Compound, Case, Method, Remark, Stable charge state q for any EF in the a-InGaZn₄O₇ gap [e]
regular Al atom (as a self-trapping site) near the interface of amorphous Al2O3 on amorphous InGaZn4O7, "layer: amorphous Al₂O₃, distance from interface 2: 2.2 Å, bonded atoms: 4 O", r²SCAN, one site in one model; shallow levels aren't counted, 0.00